DFT results

At the HSE06 level, carbon at the oxygen position complexed with carbon at the oxygen position (CO–CO) in bixbyite In₂O₃ (Ia3̄) (remark: a level of C_O–C_O may be missing) shows a M_tot (q = +4) of 0 Bohr magnetons and a M_tot (q = +2) of 0 Bohr magnetons.